Calculated properties

| Crystal | Symmetry | Case | Theory | Remark | Surface energy [J/m²] |
|---|---|---|---|---|---|
| Al5N2P2As | R3m | (11-20) surface, 3.6 Å film | SevenNet-0 (machine-learned potential) | - | 0.29 |
| hcp Ru | - | (10-10) slab, 9.3 Å film | EAM (force field) | - | 2.93 |
| zinc-blende GaSb | F-43m | (110) surface, 4.4 Å film | PET-OMat-S+D3(BJ) (machine-learned potential) | - | 0.58 |
| hexagonal MoP | - | (11-20) slab, 9.6 Å film | LDA | - | 2.87 |
| rutile VO2 | P42/mnm | (100) surface, 11.3 Å film | GGA-PBE | doubtful: it includes the strain energy of another functional's geometry | 0.46 |
| Ti2CuAl | Pmmm | (110) surface, 4.6 Å film | r²SCAN | - | 1.85 |
| MnRh | Pm-3m | (110) surface, 12.7 Å film | SevenNet-0 (machine-learned potential) | - | 1.51 |
| InGaAs2 | P3m1 | (11-20) surface, 8.3 Å film | BLYP | doubtful: it includes the strain energy of another functional's geometry | 0.26 |
| K2NiF4-type Ba2RuO4 | I4/mmm | (001) surface, 20.0 Å film | LDA | doubtful: it includes the strain energy of another functional's geometry | 0.58 |
| CuPt-ordered InP0.5As0.5 | - | (11-20) slab, 6.3 Å film | PW91 | doubtful: it includes the strain energy of another functional's geometry | 0.55 |
| NiPdPtCo | P4mm, #99 | (110) slab, 7.5 Å film | PET-OMat-S (machine-learned potential) | - | 1.97 |
| AlNbO4 | Pbcn | (010) surface, 16.9 Å film | r²SCAN | - | 1.25 |